Simulation summary

Formula & Symmetry & Theory & Remark & Result \\
\hline
CsLiSnBr$_5$Cl & No. 1 & r2SCAN & - & calculated band gap 2.50 eV \\
Sb$_3$GaN$_2$As$_2$ & No. 38 & LDA & - & ΔH$_f$ 0.26 eV/atom \\
Ba$_2$PdSe & No. 166 & PBEsol & doubtful & average high-frequency dielectric constant 9.353; long-wavelength index of refraction (isotropic average) 3.058 \\
NiGa2Al6 & P-62m & PBEsol & - & lowest ω$_{opt}$(Γ) (< 0 if imaginary) 96.45 cm⁻¹ \\